Task: estimate the r²SCAN result for an In atom (bonded to 6 O at 2.14 to 2.30 Å) in amorphous indium zinc oxide with an atomic In:Zn ratio of 1:5 (quenched sample no. 4, free of defects) (remark: such values missed their lab check, which had only other elements; a learned potential made the glass).
Answer: quadrupole coupling C_Q of ¹¹⁵In -88 MHz and field-gradient asymmetry η 0.48

Task: estimate the RPBE on r2SCAN geometries result for one impact of a neutral 25 eV Ar atom on Ge(100)-(2×1), with one Cl on each dimer atom (incident along the normal, aimed at a point 0.1 Å from the highest Ge atom, on a line that passes 0.70 Å from Cl 2.0 Å above the top and 0.10 Å from Ge at the top, slab at 0 K) (remark: not checked against measurements; not converged with the k-mesh; one trajectory, not a mean).
Answer: lasting energy change (of the relaxed slab and whatever left it, at rest, over the untouched slab and the free projectile) 5.20 eV

Q: What does rev-vdW-DF2 give for the band of the scissor of NH2 bonded to Hf and Si (3 modes per cell) at the reacting site after the step N-H* + HfCl4 → N-HfCl3* + HCl on β-Si3N4(0001) surface terminated with 6.0 NH2 and 6.0 NH per nm² (cell area 1.5 nm²) (remark: not checked against measurements; the product may have lower forms)?
A: The infrared intensity (per cell, field normal to the surface) is 28 km/mol.

Q: What does r2SCAN+rVV10 give for the reaction O-GaMe2* + H2O → O-GaMe(OH)* + CH4 (co-reactant's ligand exchange; following O-H* + GaMe3 → O-GaMe2* + CH4; the grafted Ga is bonded to one O and one OH of the surface) on monoclinic HfO2(-111) bearing 2.3 terminal OH and 2.3 bridging OH per nm² (hydroxylated) (1.31 nm² supercell) (remark: charges from the smooth valence density)?
A: The Bader charge of the reacting Ga atom at the transition state is 1.60 e, the Bader charge of the reacting C atom at the transition state is -0.51 e, the Bader charge of the reacting O atom at the transition state is -1.25 e and the Bader charge of the reacting H atom at the transition state is 0.41 e.

Q: What does B2GP-PLYP-D3(BJ)//ωB97X-D3(BJ) give for the gas-phase dissociative ionization e⁻ + As(NEtMe)2(OH) → As(NEtMe)(OH)⁺ + NEtMe + 2 e⁻ (remark: not checked against measurements)?
A: The thermochemical threshold energy at 0 K is 8.66 eV.

Task: estimate the r²SCAN result for Hf on Zr's site next to Si on Zr's site in monoclinic ZrO2 [P21/c] (charge 0).
Answer: Bader charge of O (one atom 0.8 Å from the defect's centre) -1.50 e, Bader charge of O (one atom 1.8 Å from the defect's centre) -1.30 e, Bader charge of O (one atom 2.5 Å from the defect's centre) -1.51 e, Bader charge of O (one atom 2.6 Å from the defect's centre) -1.30 e, Bader charge of O (one atom 2.7 Å from the defect's centre) -1.35 e and Bader charge of O (one atom 2.8 Å from the defect's centre) -1.49 e

Q: What does DD-PBE0 on HSE06 geometries give for the Co_Hf defect in hafnon (HfSiO4) (charge +1, spin 3, about C1 symmetry, nucleus: Co with 5 O at 1.93 to 2.13 Å, part of the defect and with the most spin) (remark: transition-metal guests' couplings missed their lab check; a lower, rearranged state exists; the ground state is unsure; the orbital term is left out, and may be large)?
A: The isotropic ⁵⁹Co hyperfine coupling a is -119 MHz and the axial ⁵⁹Co hyperfine coupling b (A∥ = a + 2b) is 29.8 MHz.

Task: estimate the HSE result for the (Ga_In + O_i) complex in bixbyite In2O3 [Ia-3] (charge +1, spin 1/2, on the In site with 6 O at a mean 2.19 Å, about C1 symmetry, nucleus: In with 6 O at 2.09 to 2.23 Å, 3.17 Å from the atom with the most spin) (remark: the isotropic part lacks core polarization).
Answer: principal ¹¹⁵In hyperfine value (smallest in size) -19.3 MHz, principal ¹¹⁵In hyperfine value (middle in size) -21.4 MHz and principal ¹¹⁵In hyperfine value (largest in size) -22.2 MHz

Q: What does LDA give for N,F-codoped polar orthorhombic ZrO2 (Pca2_1) with N on 3.12% and F on 3.12% of the anion sites (zero stress, Zr32O60N2F2 supercell, homogeneous switching with the polar and spacer layers exchanging roles) (remark: the same calculation in r2SCAN+rVV10 missed its lab check; real films switch at far lower fields)?
A: The intrinsic coercive field from the path's steepest slope (forward) is 10.9 MV/cm and the intrinsic coercive field from the path's steepest slope (backward) is 5.8 MV/cm.

Q: What does HSE give for Cl occupying the oxygen site in a-InGaZnO4 cooled from the melt at 270 K/ps (remark: a learned potential made the glass; not checked against measurements)?
A: The standard deviation over sites of the Fermi level, counted upwards from the conduction band minimum, at which the ion takes two electrons and parts into a neutral O vacancy and a distant ion (charge +1) is 0.39 eV.

Q: What does HSE06 on r2SCAN+rVV10 geometries give for wz-Al0.75Sc0.25N:Mg,Hf with 4.17% Mg and 4.17% Hf as percentages of all cation sites (stress-free, single Al32Sc12Hf2Mg2N48 special quasirandom structure, collective polarization reversal through the hexagonal-BN-like intermediate)?
A: The calculated band gap (at the transition state) is 3.07 eV.

Task: estimate the rev-vdW-DF2 result for the band of the C-H stretch of CH3 bonded to Mo and Si (the 3rd highest in wavenumber of 3 such; one mode per cell) at the reacting site after the step SiHMe3 → SiMe3* + H* on clean Mo(110) (cell area 1.1 nm²) (remark: the product may have lower forms).
Answer: mean length of the stretching bonds 1.138 Å

Q: What does rev-vdW-DF2 on r2SCAN+rVV10 geometries give for the reaction Si-H + H2 → Si-H + H2 of one molecule with one Si-H bond in hydrogenated amorphous silicon carbonitride (a-SiCN:H, 21 at.% H, Si46N32C26H28 cell) (Si–H 1.49 Å, one bond taken as typical, target Si bearing 1 H, 1 N and 2 C, outgoing H linked to 1 Si) (remark: the same calculation in r2SCAN+rVV10 missed its lab check on reaction energies; the glass is a bond-switching model; this glass's gap and easiest reactions may be those of defects; an exchange, so it measures only a rearrangement of the glass)?
A: The reaction energy (from the free gas and the empty glass, with the by-product removed to the gas, negative if favourable) is 0.00 eV.

Task: estimate the HSE result for a Ga DB (As_2O back-bonded) near Al2O3/GaAs(001) with Ga termination (0.5 Å into the GaAs from interface 2, the lower cation-terminated (001) face of GaAs against Al2O3, total charge 0, reaction: Ga• + H2 → Ga-H + H) (remark: one path at one site in one model; not checked against measurements).
Answer: reaction energy from separated reactants to separated products 1.31 eV

Task: estimate the ωB97X-D3(BJ) result for the gas-phase abstraction Mo((CH3)3CN)2(N(CH3)2)2 + OH → Mo(CH3C(CH2)(CH3)N)((CH3)3CN)(N(CH3)2)2 + H2O.
Answer: O-H distance (new bond in the second product) 0.96 Å, O-H Mayer bond order (new bond in the second product) 1.00 and Hirshfeld charge on the O in the second product -0.33 e

Task: estimate the PBEsol ΔSCF on r2SCAN+rVV10 geometries result for an N atom (in C4H13N2OSn; bonded to 2 C and Sn) of the adsorbed product of the step O-Sn(NMe2)3* + H2O → O-Sn(NMe2)2(OH)* + HNMe2 (earlier: Sn(NMe2)4 binds at O-H and loses NMe2 as HNMe2) on hydroxyl-covered β-Ga2O3(010) slab with 5.8 terminal and 5.8 bridging OH per nm² of surface (surface coverage 0.73 nm⁻²) (remark: its lab check passed, but had no case like this; the product may have lower forms).
Answer: core-level N 1s binding energy (from the vacuum level of the adsorbate-free surface, calibrated to one measured line) 403.23 eV